First-principles data

O<sub>6</sub>Sb<sub>2</sub>W (P-3, #147) was studied in r²SCAN+D4, where its density equals 5.65 g/cc. In the lab, O6Sb2W (tungstibite, P21212) shows a density of 6.9 g/cm³ (single crystal). Within DD-r²SCANH with spin-orbit coupling, Be<sub>3</sub>O<sub>4</sub>Sr (P-62c, #190) is found to have an offset of the lowest direct gap above the band gap computed with DD-r²SCANH of 0.00 eV. Ba2PbI6 (Immm) was studied in r2SCAN, where its electronic contribution to the dielectric constant equals 4.46. Within r2SCAN, TbNi2Ge2 (I4/mmm) (remark: 4f levels left out) is found to have a computed E<sub>g</sub> of 0.00 eV. Rb2SeCl6 (Fm-3m) was studied in r2SCAN, where its high-frequency dielectric constant ε<sub>∞</sub> (r2SCAN) equals 3.51. AlSiTe<sub>3</sub> (P-31m, #162) was studied in optB86b-vdW, where its density equals 5.00 g/cc and its E<sub>hull</sub> (compound itself excluded from the hull) equals -37 meV per atom. La<sub>2</sub>MgNi<sub>2</sub> (P4/mbm, #127) was studied in r2SCAN, where its mean atomic volume equals 22.6 Å³ per atom. Within r2SCAN, AlCuF<sub>6</sub>K<sub>2</sub> (I4/mmm, #139) is found to have a mean atomic volume of 13.4 Å³ per atom. ClH<sub>2</sub>ISr<sub>2</sub> (P4mm, #99) (gap: HSE06, wavelength: 1064, thickness: 500) was studied in r²SCAN with independent particles and HSE06's gap, at 1064 nm, where its refractive index n at 1064 nm (below the direct band gap) equals 1.91 and its birefringence Δn at 1064 nm for a photon energy below the direct gap equals 0.000. Within r²SCAN+U, BaCoF<sub>6</sub>Rb (F-43m, #216) (temperature: 300) is found to have a phonon thermal conductivity κ<sub>ph</sub> in the direction where it is highest, from the Boltzmann equation with r2SCAN+U at room temperature of 1.82 W/(m K), an orientation-averaged κ<sub>ph</sub> at room temperature with all elements monoisotopic (Boltzmann transport, r2SCAN with a Hubbard U correction) of 1.82 W/(m K), a mean fractional phonon linewidth ⟨Γ/ω⟩ at room temperature from r²SCAN+U of 3.4 %, a r2SCAN+U coherence fraction κ<sub>C</sub>/(κ<sub>P</sub> + κ<sub>C</sub>) at room temperature of 11 %, a four-phonon scattering fraction for heat-carrying modes at room temperature from the Boltzmann transport equation with r2SCAN+U of 26 % and a phonon mean free path at 50% cumulative lattice thermal conductivity at room temperature (BTE, r2SCAN+U) of 11.0 nm. Within r2SCAN, Sr2Pt (Fm-3m) is found to have a total magnetic moment per atom of 0.00 μB/atom. Within r2SCAN, AgHg2AsCl2 (I-42d) is found to have a ΔH<sub>f</sub> of -0.45 eV atom⁻¹. Within r²SCAN+rVV10, NiAs-type NiBi (P63/mmc) is found to have a max. eigenvalue of the ω<sub>p</sub> tensor of 6.78 eV and a ħω_p,max − ħω_p,min of 1.09 eV. CuZnScF6 (R3) was studied in r2SCAN, where its ΔH<sub>f</sub> equals -2.94 eV atom⁻¹. LiTiRuGe (F-43m) was studied in PBEsol, where its mean atomic volume equals 13.4 Å³ per atom. BaBiTe<sub>3</sub> (P4/nmm, #129) was studied in r²SCAN+rVV10, where its ΔH<sub>f</sub> equals -0.96 eV atom⁻¹.